Q: What does ωB97M-V//ωB97X-D3(BJ) give for the gas-phase dissociative electron attachment e⁻ + GaMe3(PMe3) → GaMe3⁻ + PMe3 (remark: not checked against measurements)?
A: The thermochemical threshold at 0 K is 0.91 eV.

Q: What does HSE06 give for interstitial W in α-AlF3 (R-3c) (remark: this charge state isn't settled)?
A: The nearest-neighbour W–F distance, charge state -1 is 2.03 Å and the nearest-neighbour W–F distance, charge state -2 is 1.96 Å.

Q: What does PBEsol on r²SCAN+rVV10 geometries give for an unsupported w-ZnO(101̄0) film (P6_3mc, 6 cation layers) (2×1 cell, with 1 × (O replaced by 2 F) on each face per 34 Å² cell) (remark: not checked against measurements)?
A: The surface energy σ (mean of both faces, relative to the crystal and free HF and H2O at 0 K) is 0.4 J/m², the energy relative to the bulk wurtzite (P63mc) phase and free HF and H2O at 0 K is 65.0 meV per cation, the ΔE_rxn per O exchanged for 2 F (clean-slab reference, HF consumed, H₂O formed, negative if favored) is -1.317 eV and the absolute vacuum-level difference between the two surfaces is 0.01 eV.

Task: estimate the ωB97M-V//ωB97X-D3(BJ) result for gaseous SiClBr2 (name: dibromochlorosilyl radical).
Answer: E(cation//cation) − E(cation//neutral) -1.18 eV and energy change of the anion on relaxation from the neutral geometry -0.98 eV

Q: What does rev-vdW-DF2 give for an ordered monolayer of the phosphonic acid C10H6F17O3P (R-PO(OH)2 → RPO3H* + ½ H2, R = 1H,1H,2H,2H-perfluorodecyl) on bare Cu(100) (2.25 molecules per nm², 1 per cell)?
A: The tail gauche bond count is 0 per cell, the mean molecule–substrate bond count is 4 per molecule and the average length of the bonds between the molecule's oxygen and surface copper is 2.15 Å.

Q: What does r²SCAN give for As on Si's site next to a vacancy of O in alpha-quartz SiO2 (P3221) (net spin 0 μB at charge +1 and 1 μB at charge 0, in a metastable form at charge 0) (remark: such values missed their lab check)?
A: The lattice relaxation energy in charge state +1, starting from the relaxed structure of charge state 0 is 2.80 eV.

Task: estimate the r²SCAN+rVV10 result for H2O adsorbed on a free monolayer of WSe2 (coverage 0.66 per nm², intact).
Answer: smallest interatomic distance between non-bonded adsorbate H and surface Se atoms 2.91 Å and maximum change in O–H bond length upon adsorption 0.002 Å

Task: estimate the RPBE result for Fe segregant at the Σ3 (111)[11̄0] STGB in bcc Mo (Γ = 1/0.69 atoms/nm²) (remark: the same calculation in r2SCAN missed its lab check).
Answer: impurity segregation energy from substitutional solution in bulk molybdenum, energetically most favourable site (negative if bound) -0.94 eV